First-principles data

Task: estimate the v2-sregTM result for orthorhombic Zn3Cd2S2Se3 in Imm2, No. 44.
Answer: electron band mass 0.13 m₀

Q: What does MS1 give for orthorhombic Cu3Pt in Pmmm, No. 47?
A: The density of states within about 0.2 eV of the Fermi energy is 0.356 states/eV per atom and the mean Fermi velocity ⟨vF⟩ is 6.639 10⁵ m/s.

Task: estimate the HSE06 result for cubic In3Ca in Pm-3m, No. 221.
Answer: computed electronic band gap 0.00 eV

Q: What does PBEsol give for tetragonal CdBeGe2P4 in I-4, No. 82?
A: The volume is 19.6 Å³/atom.

Q: What does MACE-MPA-0 (machine-learned potential) give for tetragonal Sn2Au2Sr in I4/mmm, No. 139 (remark: without LO-TO splitting)?
A: The top zone-centre optical mode is 126 cm⁻¹.

Q: What does PBEsol give for rhombohedral ZnLuPO in R-3m, No. 166 (remark: doubtful)?
A: The direction-averaged optical dielectric constant is 8.851, the direction-averaged lattice contribution to the thermal conductivity at room temperature is 6.049 W m⁻¹ K⁻¹, the lattice contribution to the thermal conductivity normal to the c axis at room temperature is 6.989 W m⁻¹ K⁻¹, the c-axis lattice thermal conductivity at room temperature is 4.169 W m⁻¹ K⁻¹, the average κL at room temperature (isotopically pure) is 6.159 W m⁻¹ K⁻¹ and the long-wavelength index of refraction (isotropic average) is 2.975.

Q: What does r²SCAN+D3(BJ)-ATM give for trigonal BiBaSbO6 in P312, No. 149 (on the lattice of BaBiAsO6)?
A: The computed electronic band gap is 2.93 eV.

Q: What does HSE06 give for monoclinic AuPtCaSr in C2, No. 5?
A: The computed electronic band gap is 0.00 eV.